Calculated properties

Calculations on the (110) tetragonal Si2CGe surface (I-42d, tetragonal) (3.5 Å film) with LAK yield an electron affinity of 4.16 eV.

Calculations on the (001) surface of PbCl2-type ThS2 (Pnma) (8.6 Å film) with HSE03 yield an electron affinity of 3.49 eV.

Calculations on the (110) double perovskite Cs2NaInCl6 surface (14.8 Å film) with PBEsol+D3 yield an electron affinity of 3.97 eV.

Calculations on the (001) monoclinic SnGe2O6 surface (C2/c, monoclinic) (8.0 Å film) with PBE+D3(BJ) yield an electron affinity of 6.07 eV.

Calculations on the (110) zinc-blende ScN surface (F-43m, cubic) (5.1 Å film) with PBE yield an electron affinity of 2.34 eV.

Calculations on the (001) surface of GeO2 (P43212) (5.5 Å film) with HSE06@PBE yield an electron affinity of 5.80 eV.

Calculations on a sheet of Bi4Sb2Te4S5 with vdW-DF-C09 yield an electron affinity of 4.90 eV.

Calculations on the (11-20) trigonal In2GaPAs2 surface (P3m1, trigonal) (6.2 Å film) with LDA yield an electron affinity of 4.79 eV.

With optB88-vdW, we obtain for the (100) orthorhombic PbCd4Se5 surface (Imm2, orthorhombic) (6.6 Å film) an electron affinity of 4.12 eV.

Calculations on the (11-20) 2H-SiC surface (6.2 Å film, hydrogen-capped) with PBE yield an electron affinity of 1.89 eV.

With HSE06@PBE, we obtain for a 2D slab of monoclinic MoSSe (Cm, monoclinic) (1 layer) an electron affinity of 3.58 eV.

With HSE06, we obtain for a 2D slab of SnGeSeO3 an electron affinity of 4.31 eV.